Computed values

Si(100)-(2×1) with the dangling bond of each dimer atom saturated by H, band of the Si-H stretch of SiH bonded to three Si (4 modes per cell) at the reacting site before the step Si-H* + SiCl4 → Si-SiCl3* + HCl, computational cell 1.2 nm² in area
functional: rev-vdW-DF2
mean length of the stretching bonds: 1.505 Å

reaction Ru(Me-amd)2(CO)2(g) + 7/2 CH3OH(g) → Ru(s) + 11/2 CO(g) + 2 N2(g) + 8 CH4(g), Me-amd: N,N'-dimethylacetamidinate
functional: CCSD(T) with measured sublimation enthalpies
reaction enthalpy at 298 K: -2.52 eV

S substituting for Se in free-standing monolayer 1T-SnSe2
functional: HSE06
most stable charge with Fermi level in mid gap: 0.00 e
only stable charge: 0.00 e

a shorted capacitor of polar (Pca21) Hf0.5Zr0.5O2 (001) between W(110) electrodes, 8 cation planes thick, ordered alloy, bcc W strained to fit the film, abrupt single-domain model, polarization counted from cubic fluorite, with 1/2 O added and 1/2 H added for each outermost cation at its top interface, at the top electrode
functional: LDA on r2SCAN+rVV10 geometries
remark: the same calculation in r2SCAN+rVV10 missed its lab check; includes any change in the interface's bonding
change in the electron barrier on polarization switching (pointing away from the electrode minus toward it): 0.01 eV